We ran scalar-relativistic ωB97M-V on the Mg + Ag system (two neutral atoms in free space) (most stable electronic state found, E = 0 for the dissociated atoms) (remark: not checked against measurements) and found that its interaction energy (0.2 Å apart) is 10228.4 eV, its interaction energy (0.25 Å apart) is 6278.3 eV, its interaction energy (0.3 Å apart) is 4127.1 eV, its interaction energy (0.35 Å apart) is 2874.6 eV, its interaction energy (0.4 Å apart) is 2060.6 eV and its interaction energy (0.45 Å apart) is 1485.2 eV.
We ran DD-r²SCAN on N(Si) in β-Si3N4 (space group P63/m) (ground-state structure at each charge state q) (remark: not checked against measurements) and found that its lowest principal value of the elastic dipole (positive if it expands the crystal) (charge -1, Fermi level at the valence band top) is -7.1 eV, its middle principal value of the elastic dipole (positive if it expands the crystal) (charge -1, Fermi level at the valence band top) is 7.9 eV and its highest principal value of the elastic dipole (positive if it expands the crystal) (charge -1, Fermi level at the valence band top) is 8.3 eV.
We ran ωB97M-V/C-PCM//B3LYP-D4 on the aqueous reaction H3PO4 + SiF3(OH) → H2O + SiF3(OP(O)(OH)2) (undissociated molecules at 1 mol/L in pure water, no explicit solvent) (remark: checked against only a few measurements) and found that its Gibbs energy of reaction at 25 °C is 25.2 kJ/mol.
We ran RPBE//rev-vdW-DF2 on Al(CH3)3 adsorbed on Al/Ni-terminated NiAl(110) precovered with 3.2 CH2CHCH2 per nm² (0.94 nm² cell) (remark: the same calculation in rev-vdW-DF2 missed its lab check on clean surfaces; it binds differently on the clean surface) and found that its change in adsorption energy from the clean surface (positive if weaker) is 0.86 eV.
We ran r²SCAN+rVV10 on WCl5 on amorphous InGaZnO4 with 6.9 OH/nm² (adsorbed without dissociation, 0.86/nm²) (remark: one small patch, and a learned potential made the glass; the surface is metastable, as it has a lower form; a bond of the surface opens) and found that its deformation energy of the surface is 3.93 eV, its deformation energy of the adsorbate is 1.63 eV, its interaction energy of the deformed adsorbate and surface is -8.88 eV, its nonlocal dispersion term of the adsorption energy is -0.59 eV, its zero-point energy change on adsorption is 0.02 eV and its highest harmonic wavenumber of the adsorbate is 369 cm-1.
When an O atom (bonded to 3 In; 3.94 Å from the defect) at an O vacancy holding two H (charge 0; as two H on metals; the missing O was bonded to 2 In and 1 Zn; nearest metals In at 2.1 Å, In at 2.1 Å, Zn at 2.2 Å, In at 3.2 Å and Zn at 3.2 Å) in non-crystalline In–Ga–Zn oxide with [In]:[Ga]:[Zn] = 5:1:3 is calculated with r²SCAN (remark: not checked against measurements; a learned potential made the glass; with the core hole its sign may differ), the initial-state O 1s binding-energy shift (relative to its element's mean in the defect-free film) is -0.01 eV and the initial-state O 1s binding-energy shift (relative to the same atom without the defect) is -0.01 eV.
When As on Ge's site next to interstitial F in diamond-cubic Ge (space group Fd-3m) (at the measured lattice, charge 0, atom: As with 4 Ge at 2.48 to 2.67 Å, part of the defect) is calculated with HSE06 ΔSCF on r²SCAN geometries (remark: such values missed their lab check; one k-point can split like atoms by about 0.3 eV), the core-level As 3d binding-energy shift (relative to As on Ge's site at charge +1) is -0.56 eV.
When the reaction [C5H4N]* + HfCl4 → Cl* + [C5H4N]HfCl3* at a full inhibitor layer of pyridine (bound by pyridine → C5H4N* + ½ H2; 4.6 per nm²) on bare Mo(110) (1.54 nm² cell, gas at 10 Pa) is calculated with transition-state theory on rev-vdW-DF2//r²SCAN+rVV10 (remark: not checked against measurements; the product can fall back, so it assumes a further step that takes 1 s; with estimated vibrations), the log10 of the net rate per site in s⁻¹, ignoring competing reactions (150 °C) is -10.9, the log10 of the net rate per site in s⁻¹, ignoring competing reactions (250 °C) is -11.4 and the log10 of the net rate per site in s⁻¹, ignoring competing reactions (350 °C) is -11.6.
We ran PBEsol with a finer k-mesh on r²SCAN+rVV10 geometries on a shorted capacitor of tetragonal (P42/nmc) ZrO2 (100) between Mo(110) electrodes (8 cation planes thick, clamped to the polar phase's lattice, pseudocubic indices, fourfold axis in the plane along the polar phase's long axis, bcc Mo strained to fit the film, abrupt single-domain model) (remark: the same calculation in HSE06 missed its lab check) and found that its electron barrier (mean of both interfaces) is 0.69 eV and its hole barrier (mean of both interfaces) is 3.35 eV.
When pivalic acid adsorbed on methylated amorphous SiO2 with 2.8 Si-CH3/nm² and 1.4 OH/nm² (model of SiOCH) (lateral cell area: 1.45 nm²) is calculated with r²SCAN+rVV10 (remark: one patch of a glass that a learned potential made; the slab may have a lower form), the change in the cell's dipole moment on adsorption (positive if its positive end points outward) is 0.10 e Å, the zero-point correction to the adsorption energy is 0.05 eV and the harmonic entropy of adsorption (250 °C, 1 bar) is -182 J/(mol K).
When the gas-phase reaction SbH2Me → SbH + CH4 is calculated with transition-state theory on PBE0-D3(BJ) (remark: not checked against measurements; the products need a change of spin), the log10 of the high-pressure rate constant in s⁻¹ (200 °C) is -6.5, the log10 of the high-pressure rate constant in s⁻¹ (300 °C) is -3.0 and the log10 of the high-pressure rate constant in s⁻¹ (400 °C) is -0.5.
We ran ωB97M-V//r²SCAN+rVV10 on the reaction Sn* + HfCl4(g) → [1 Hf in Sn's place]* + SnCl4(g) at a top Sn atom (originally bonded to 5 O) on bare rutile-phase SnO2(110) slab (lateral cell area of 1.29 nm²) (remark: not checked against measurements; sensitive to the slab's thickness) and found that its reaction energy of the conversion is -1.24 eV.
We ran RPBE//rev-vdW-DF2 on cyclic CCHCHCHCHCH adsorbed on the Ir(111) surface (remark: the same calculation in rev-vdW-DF2 missed its lab check) and found that its formation energy (against CH4(g) and H2(g)) is 7.48 eV.
We ran RPBE + transition-state theory with r²SCAN vibrations on TiSi2 (space group Cmcm) (0.2 at.% excess Si) (remark: the same calculation in r2SCAN missed its lab check on diffusion in compounds; leaves out a mechanism that could be faster; a lower path may exist) and found that its Arrhenius activation energy at 300 °C of the net-transport (not tracer) diffusivity of whole formula units (along b) is 4.21 eV, its log10 of the net-transport (not tracer) diffusivity of whole formula units in cm²/s at 100 °C (along b) is -55.5, its log10 of the net-transport (not tracer) diffusivity of whole formula units in cm²/s at 300 °C (along b) is -35.7 and its log10 of the net-transport (not tracer) diffusivity of whole formula units in cm²/s at 400 °C (along b) is -30.2.
When Nb(Ga) in wurtzite GaN (total magnetic moment 1 μB for q = +1 and 2 μB for q = 0) is calculated with r²SCAN (remark: one charge would lose its carrier to a band; such values missed their lab check), the relaxation energy (charge +1, from the geometry of charge 0) is 0.59 eV, the Huang Rhys factor (charge +1, from the geometry of charge 0) is 11, the effective phonon energy (charge +1, along the +1/0 configuration coordinate) is 48 meV, the effective phonon energy (charge 0, along the +1/0 configuration coordinate) is 45 meV and the emission width at 0 K (hole capture at charge 0) is 0.43 eV.
When the etch step (*Si)2SiCl2 + Cl(g) → (*Si)SiCl3 + *Si• (Cl• breaking the Si-Si back bond; once the site has reacted with 1 Cl2) on dimer-reconstructed Si(100)-(2×1) surface with each dimer atom capped by one Cl (lateral cell area of 1.18 nm²) is calculated with rev-vdW-DF2//r²SCAN+rVV10 (remark: r2SCAN+rVV10 missed its lab check on barriers; includes the strain of a crowded layer; semilocal DFT tends to lower or remove radicals' barriers; the path was followed in a higher electronic state; the saddle may be that of another motion), the activation barrier (from the adsorbed state) is 0.12 eV and the reverse barrier is 2.01 eV.
When the gas-phase dissociative electron attachment e⁻ + InH3(PMe3) → InH2(PMe3) + H⁻ is calculated with ωB97M-V//ωB97X-D3(BJ) (remark: not checked against measurements), the thermochemical threshold energy at 0 K is 2.39 eV.
When the gas-phase dissociation PMe2Ph → PMe2 + Ph is calculated with ωB97M-V//ωB97X-D3(BJ) (remark: not checked against measurements), the bond dissociation energy at 0 K is 3.61 eV.
We ran DD-PBE0 on a single N-for-O substitution in an amorphous oxide with cation composition In:Ga:Zn = 1:1:2 (O site with initial bond lengths O–Zn = 1.93, 2.01, 2.11 Å and O–In = 2.08 Å) (remark: a learned potential made the glass; not checked against measurements, and a related check on crystals missed; a single hole may be bound too weakly; one site in one model) and found that its effective correlation energy U is 0.23 eV.
When NbOI2-type monolayer NbOI2 (initialized with a polar distortion and relaxed) is calculated with r²SCAN+rVV10 (remark: not checked against measurements), the calculated band gap is 1.13 eV.
When an O atom (bonded to 4 In at 2.12 to 2.30 Å) in non-crystalline In–Ga–Zn oxide with [In]:[Ga]:[Zn] = 3:2:1 (defect-free quenched configuration #2) is calculated with LAK on r²SCAN geometries (remark: such values missed their lab check; a learned potential made the glass), the quadrupole coupling C_Q of ¹⁷O is -2.14 MHz.
When the gas-phase dissociative ionization e⁻ + HiPr-fmd → CH3CHNCHNHCH(CH3)2 + CH3⁺ + 2 e⁻ (parent molecule: N,N'-diisopropylformamidine) is calculated with r²SCAN-D4//ωB97X-D3(BJ), the thermochemical threshold energy at 0 K is 12.97 eV.
We ran PBEsol (partly with r²SCAN force constants) + T-matrix and Boltzmann transport on Cr(Al) in alpha-Al2O3 (space group R-3c) (neutral defect with 3 unpaired electrons, concentration 1 × 10²⁰ cm⁻³, T = 300 K, RTA) (remark: the same calculation in r2SCAN missed its lab check; leaves out scattering by the defect's spin or reorientation) and found that its phonon frequency (below which 50% of the heat is carried) is 4.6 THz and its phonon mean free path (below which 50% of the heat is carried) is 49 nm.
We ran DD-PBE0 on r²SCAN geometries on K interstitial in a-TiO2 (electron chemical potential at midgap) (remark: not checked against measurements; a learned potential made the glass) and found that its most stable charge state is 1 e.
We ran rev-vdW-DF2 on *CH3C(CH3)OH → *CH3C(CH3)O + *H over Co(0001) and found that its O-H distance in the transition state (breaking bond) is 1.39 Å, its magnitude of the transition state's imaginary frequency (rigid slab) is 1239 cm-1, its net Bader charge on the adsorbate in the transition state is -0.45 e and its zero-point correction to the forward barrier is -0.21 eV.
We ran r²SCAN+rVV10 on an antiparallel bilayer of GaSe-type AlTe on InSe in AbbA BaaB stacking (atomic planes listed from the bottom, A/B/C for anions, layers strained to share one in-plane unit cell) (remark: not checked against measurements) and found that its interlayer spacing between the facing atomic planes is 3.391 Å, its electrostatic potential step (vacuum above minus below) is 107.6 mV, its interlayer shear mode of rigid layers is 12.1 cm-1, its interlayer breathing mode of rigid layers is 23.7 cm-1 and its electron transfer from the lower layer to the upper is -2.70 ×10¹² cm⁻².
When the gas-phase dissociative electron attachment e⁻ + InH2(OiPr) → InH2 + OiPr⁻ is calculated with ωB97M-V//ωB97X-D3(BJ) (remark: not checked against measurements), the thermochemical threshold energy at 0 K is 1.66 eV.
When Hf(Zn) in zinc-blende ZnTe is calculated with DD-RSH-CAM (remark: spin-orbit coupling matters here, and is left out; less sure for a partly filled d or f shell; a charge may not be stable), the transition level above valence band (-1/-2) is 2.67 eV and the transition level below conduction band (-1/-2) is 0.14 eV.
When K on B's site in h-BN (space group P63/mmc) is calculated with DD-RSH-CAM (remark: this charge state isn't settled), the distance from the K atom to its nearest neighbour, N (charge +1) is 2.47 Å, the displacement of the K atom from the lattice site (charge +1) is 1.30 Å, the distance from the K atom to its nearest neighbour, N (charge 0) is 2.46 Å, the displacement of the K atom from the lattice site (charge 0) is 1.41 Å, the distance from the K atom to its nearest neighbour, N (charge -1) is 2.47 Å and the displacement of the K atom from the lattice site (charge -1) is 1.39 Å.
We ran scalar-relativistic r²SCAN on the Co + Ir system (two neutral atoms in free space) (lowest-energy electronic solution found, classical scattering integral over the repulsive part of the pair potential, energy as E_CM) (remark: not checked against measurements) and found that its momentum-transfer cross section (at 100 eV) is 4.04 Å², its momentum-transfer cross section (at 300 eV) is 2.68 Å², its momentum-transfer cross section (at 1000 eV) is 1.58 Å² and its momentum-transfer cross section (at 3000 eV) is 0.889 Å².
We ran PBE0-D3(BJ)//ωB97X-D3(BJ) on gaseous RuCp (name: (cyclopentadienyl)ruthenium) and found that its vertical ionization energy is 5.76 eV.
When Sr(Hf) in ferroelectric orthorhombic HfO2 (ground-state structure at each charge state q) is calculated with HSE06 (remark: not checked against measurements), the lowest principal value of the elastic dipole (positive if it expands the crystal) (charge 0) is 16.5 eV, the middle principal value of the elastic dipole (positive if it expands the crystal) (charge 0) is 18.5 eV and the highest principal value of the elastic dipole (positive if it expands the crystal) (charge 0) is 26.3 eV.